Calculated properties

| Formula | Symmetry | Method | Remark | Density of states within about 0.2 eV of the Fermi energy [states/eV per atom] |
|---|---|---|---|---|
| C1 Ge2 Si2 Zr1 | #44 | DFT (PBE) | doubtful | 0.314 |
| N3 Ta1 V2 | #164 | DFT (PBEsol) | - | 0.709 |